Simulation summary

## Se2S (C2), temperature: 300
r2SCAN+rVV10 results
highest principal lattice thermal conductivity (LTC) at room temperature from an r2SCAN phonon BTE calculation: 3.80 W/m-K
r2SCAN-BTE orientationally averaged lattice thermal conductivity at room temperature in the isotopically pure limit: 1.80 W/m-K
four-phonon scattering rate of heat-carrying phonons normalized to their total rate at room temperature (Boltzmann equation, r2SCAN functional): 13.2 %
phonon mean-free-path at a normalised accumulated thermal conductivity of 0.5 at room temperature (Peierls–Boltzmann equation, r²SCAN): 10.6 nm
lattice thermal conductivity κ_a at room temperature from r2SCAN BTE calculations: 0.89 W/m-K
phonon thermal conductivity along b at room temperature from r²SCAN Boltzmann transport calculations: 0.63 W/m-K

## CsRb2Ag2GaS4 (P21/c), temperature: 300
r2SCAN+rVV10 results
highest principal lattice thermal conductivity (LTC) at room temperature from an r2SCAN phonon BTE calculation: 0.32 W/m-K
r2SCAN-BTE orientationally averaged lattice thermal conductivity at room temperature in the isotopically pure limit: 0.28 W/m-K
four-phonon scattering rate of heat-carrying phonons normalized to their total rate at room temperature (Boltzmann equation, r2SCAN functional): 24.9 %
phonon mean-free-path at a normalised accumulated thermal conductivity of 0.5 at room temperature (Peierls–Boltzmann equation, r²SCAN): 1.2 nm
lattice thermal conductivity κ_a at room temperature from r2SCAN BTE calculations: 0.30 W/m-K
phonon thermal conductivity along b at room temperature from r²SCAN Boltzmann transport calculations: 0.32 W/m-K

## NaGaSb4 (Pnma), temperature: 300
r2SCAN+rVV10 results
highest principal lattice thermal conductivity (LTC) at room temperature from an r2SCAN phonon BTE calculation: 1.46 W/m-K
r2SCAN-BTE orientationally averaged lattice thermal conductivity at room temperature in the isotopically pure limit: 0.81 W/m-K
four-phonon scattering rate of heat-carrying phonons normalized to their total rate at room temperature (Boltzmann equation, r2SCAN functional): 16.7 %
phonon mean-free-path at a normalised accumulated thermal conductivity of 0.5 at room temperature (Peierls–Boltzmann equation, r²SCAN): 8.4 nm
lattice thermal conductivity κ_a at room temperature from r2SCAN BTE calculations: 0.48 W/m-K
phonon thermal conductivity along b at room temperature from r²SCAN Boltzmann transport calculations: 1.46 W/m-K

## Mg2Al2S5 (P-3m1), temperature: 300
r2SCAN+rVV10 results
highest principal lattice thermal conductivity (LTC) at room temperature from an r2SCAN phonon BTE calculation: 15.39 W/m-K
r2SCAN-BTE orientationally averaged lattice thermal conductivity at room temperature in the isotopically pure limit: 10.89 W/m-K
four-phonon scattering rate of heat-carrying phonons normalized to their total rate at room temperature (Boltzmann equation, r2SCAN functional): 6.0 %
phonon mean-free-path at a normalised accumulated thermal conductivity of 0.5 at room temperature (Peierls–Boltzmann equation, r²SCAN): 29.5 nm
lattice thermal conductivity κ_a at room temperature from r2SCAN BTE calculations: 15.39 W/m-K
phonon thermal conductivity along b at room temperature from r²SCAN Boltzmann transport calculations: 15.39 W/m-K

## PbNd3Sn3TaO14 (P21)
r2SCAN results
highest principal lattice thermal conductivity (LTC) at room temperature from an r2SCAN phonon BTE calculation: 1.55 W/m-K

## Sn2GeTe3 (P3m1), temperature: 300
r2SCAN results
highest principal lattice thermal conductivity (LTC) at room temperature from an r2SCAN phonon BTE calculation: 1.29 W/m-K
r2SCAN-BTE orientationally averaged lattice thermal conductivity at room temperature in the isotopically pure limit: 1.14 W/m-K
four-phonon scattering rate of heat-carrying phonons normalized to their total rate at room temperature (Boltzmann equation, r2SCAN functional): 16.7 %
phonon mean-free-path at a normalised accumulated thermal conductivity of 0.5 at room temperature (Peierls–Boltzmann equation, r²SCAN): 5.5 nm
lattice thermal conductivity κ_a at room temperature from r2SCAN BTE calculations: 1.29 W/m-K
phonon thermal conductivity along b at room temperature from r²SCAN Boltzmann transport calculations: 1.29 W/m-K

## LiGaGe2P4 (I-42m), temperature: 300
r2SCAN+rVV10 results
highest principal lattice thermal conductivity (LTC) at room temperature from an r2SCAN phonon BTE calculation: 32.34 W/m-K
r2SCAN-BTE orientationally averaged lattice thermal conductivity at room temperature in the isotopically pure limit: 32.98 W/m-K
four-phonon scattering rate of heat-carrying phonons normalized to their total rate at room temperature (Boltzmann equation, r2SCAN functional): 7.1 %
phonon mean-free-path at a normalised accumulated thermal conductivity of 0.5 at room temperature (Peierls–Boltzmann equation, r²SCAN): 292.7 nm
lattice thermal conductivity κ_a at room temperature from r2SCAN BTE calculations: 32.34 W/m-K
phonon thermal conductivity along b at room temperature from r²SCAN Boltzmann transport calculations: 32.34 W/m-K

## CdZn7Se8 (F-43m)
r2SCAN results
highest principal lattice thermal conductivity (LTC) at room temperature from an r2SCAN phonon BTE calculation: 9.18 W/m-K

## KNbO2 (P63/mmc), temperature: 300
r2SCAN results
highest principal lattice thermal conductivity (LTC) at room temperature from an r2SCAN phonon BTE calculation: 36.11 W/m-K
r2SCAN-BTE orientationally averaged lattice thermal conductivity at room temperature in the isotopically pure limit: 27.94 W/m-K
four-phonon scattering rate of heat-carrying phonons normalized to their total rate at room temperature (Boltzmann equation, r2SCAN functional): 10.4 %
phonon mean-free-path at a normalised accumulated thermal conductivity of 0.5 at room temperature (Peierls–Boltzmann equation, r²SCAN): 31.1 nm
lattice thermal conductivity κ_a at room temperature from r2SCAN BTE calculations: 36.11 W/m-K
phonon thermal conductivity along b at room temperature from r²SCAN Boltzmann transport calculations: 36.11 W/m-K

## AuScO2 (R-3m), temperature: 300
r2SCAN results
highest principal lattice thermal conductivity (LTC) at room temperature from an r2SCAN phonon BTE calculation: 22.04 W/m-K
r2SCAN-BTE orientationally averaged lattice thermal conductivity at room temperature in the isotopically pure limit: 17.67 W/m-K
four-phonon scattering rate of heat-carrying phonons normalized to their total rate at room temperature (Boltzmann equation, r2SCAN functional): 13.8 %
phonon mean-free-path at a normalised accumulated thermal conductivity of 0.5 at room temperature (Peierls–Boltzmann equation, r²SCAN): 42.6 nm
lattice thermal conductivity κ_a at room temperature from r2SCAN BTE calculations: 15.47 W/m-K
phonon thermal conductivity along b at room temperature from r²SCAN Boltzmann transport calculations: 15.47 W/m-K

## LiTaO2 (P63/mmc), temperature: 300
r2SCAN results
highest principal lattice thermal conductivity (LTC) at room temperature from an r2SCAN phonon BTE calculation: 36.95 W/m-K
r2SCAN-BTE orientationally averaged lattice thermal conductivity at room temperature in the isotopically pure limit: 27.42 W/m-K
four-phonon scattering rate of heat-carrying phonons normalized to their total rate at room temperature (Boltzmann equation, r2SCAN functional): 9.9 %
phonon mean-free-path at a normalised accumulated thermal conductivity of 0.5 at room temperature (Peierls–Boltzmann equation, r²SCAN): 42.6 nm
lattice thermal conductivity κ_a at room temperature from r2SCAN BTE calculations: 36.95 W/m-K
phonon thermal conductivity along b at room temperature from r²SCAN Boltzmann transport calculations: 36.95 W/m-K

## AuGaO2 (R-3m), temperature: 300, grain: 50
r2SCAN results
highest principal lattice thermal conductivity (LTC) at room temperature from an r2SCAN phonon BTE calculation: 28.00 W/m-K
r2SCAN-BTE orientationally averaged lattice thermal conductivity at room temperature in the isotopically pure limit: 22.89 W/m-K
four-phonon scattering rate of heat-carrying phonons normalized to their total rate at room temperature (Boltzmann equation, r2SCAN functional): 13.2 %
phonon mean-free-path at a normalised accumulated thermal conductivity of 0.5 at room temperature (Peierls–Boltzmann equation, r²SCAN): 64.1 nm
lattice thermal conductivity κ_a at room temperature from r2SCAN BTE calculations: 20.15 W/m-K
phonon thermal conductivity along b at room temperature from r²SCAN Boltzmann transport calculations: 20.15 W/m-K